SrYCuSeTe2 [Cmcm], Ni substituting for Cu, 1-in-6 replacement; BEEF-vdW; net μ_spin per cell 1 μB; largest single-site spin moment (m_max) 0.606 μB
Se2F [P1]; r²SCAN+D3(BJ); a 4.758 angstrom; lattice constant b 5.622 angstrom; length of lattice vector c 6.211 angstrom
CaLaCuTe3 [P21/m], (010) face, d_slab = 8.6 Å; PBEsol; ionisation energy 4.63 eV
V2Ru, (0001)-cut slab, around 13 Å thick, {111} surface in the parent cubic setting, substitutional Ta on the outermost V sites; PBEsol; mean NN distance 2.529 angstrom; out-of-plane distance between the outermost atoms 12.46 angstrom; nearest-neighbor distance between a substituted site and the rest of the film 2.554 angstrom